Computed values

β-Si3N4(0001) with 6.0 F and 6.0 NH per nm², after replacing 4.0 N per nm² by 3 F each, 1.50 nm² cell | r2SCAN+rVV10 (remark: a rebuilt layer, which a real surface needn't reach; from a provisional projection) | mean ICOHP of the intact back bonds to N before the modification (surface Si bonded to 1 F of the added atoms) -8.16 eV | mean ICOHP of the intact back bonds to N after the modification (surface Si bonded to 1 F of the added atoms) -8.41 eV
initially bare cubic TaN(100) with 5.2 N per nm² removed and 3 F put in place of each, 0.77 nm² cell | r2SCAN+rVV10 (remark: a rebuilt layer, which a real surface needn't reach; from a provisional projection; r2SCAN+rVV10's magnetism here may be an artefact; the slab may be too thin; the starting surface has a lower form) | mean ICOHP of the intact back bonds to N before the modification (surface Ta bonded to 1 F of the added atoms) -3.87 eV | mean ICOHP of the intact back bonds to N after the modification (surface Ta bonded to 1 F of the added atoms) -3.88 eV
AlN(10-10), with one NH2 on each top Al and one H on each top N, after replacing 4.3 NH2 per nm² by F, 0.93 nm² cell | r2SCAN+rVV10 (remark: from a provisional projection) | mean ICOHP of the intact back bonds to N before the modification (surface Al bonded to 1 F of the added atoms) -5.41 eV | mean ICOHP of the intact back bonds to N after the modification (surface Al bonded to 1 F of the added atoms) -5.51 eV
TiN (100) surface, bare before adsorption, with 16.8 × 10¹⁴ F atoms/cm² adsorbed, 0.71 nm² cell | r2SCAN+rVV10 (remark: a rebuilt layer, which a real surface needn't reach; from a provisional projection; the slab may be too thin) | mean ICOHP of the intact back bonds to N before the modification (lifted surface Ti bonded to 1 F of the added atoms) -3.09 eV | mean ICOHP of the intact back bonds to N after the modification (lifted surface Ti bonded to 1 F of the added atoms) -2.95 eV